Calculated properties

When Li5Al3Se6I2 (I-43m) is calculated with HSE06, the theoretical smallest direct band-gap energy E_g,dir is 3.89 eV.
When B-Gd2O3 is calculated with r2SCAN+rVV10, the E_f is -3.8 eV/atom. As measured, it has a formation enthalpy of -1819.6 kJ/mol, or -3.7718 eV/atom (monoclinic, 298 K).
When Na3ReO4(O2) (I4/mcm) is calculated with r²SCAN, the theoretical bandgap is 0.5 eV.
When a (110)-oriented surface of FeGa4 (Im-3m) is calculated with r²SCAN, the surface energy per unit area is 1.1 J/m2.
We ran r²SCAN on Ba2Mg4Ge3 (P-62m) and found that its theoretical bandgap is 0.0 eV.
We ran r2SCAN+rVV10 on LiBeB5As (C2/m) and found that its total magnetic moment per atom is 0.0 μB/atom.
We ran HSEsol on K24Bi7BrCl48 (P-1) and found that its cell volume per atom is 31 Å³/atom.
When YNiGe (I41md) is calculated with r²SCAN, the density is 6.50 g/cm3, the signed distance to the hull of all other phases (positive above) is 24 meV/atom, the cohesive energy of the solid is 5.02 eV/atom and the electronic DOS g(E_F) is 0.62 per eV per atom.
We ran r²SCAN on MgGa2SiP4 (I-42m) and found that its density is 3.18 g/cm3, its signed distance to the hull of all other phases (positive above) is 18 meV/atom and its cohesive energy of the solid is 3.71 eV/atom.
We ran r²SCAN on the (10-13) surface of ZnCo2N2 (P-3m1) (no spin) (remark: perhaps lowered by a distortion) and found that its surface energy per unit area is 0.9 J/m2.
When W2Re5CN2 (P-6m2) is calculated with r²SCAN, the bulk modulus is 402 GPa.
We ran r2SCAN+U, scaled to measurement on Ca5Mg4(AsO4)6 (I4122) and found that its r2SCAN+U-derived photon energy of Mn(II) emission is 1.94 eV.
When KNaAl2Te2S2 (C2/c) is calculated with r2SCAN+rVV10, the elastic shear modulus is 11 GPa and the E is 27 GPa.
When MnCoGe2 (P21) is calculated with r²SCAN, the E_f is 0.0 eV/atom.
When PbS2 (I4/mcm) is calculated with HSE06, the theoretical smallest direct band-gap energy E_g,dir is 1.34 eV.
When Cu5AlS4 (I-4) is calculated with a fit to the RPA's screening (on r2SCAN's bands), the screening parameter is 1.23 Å⁻¹.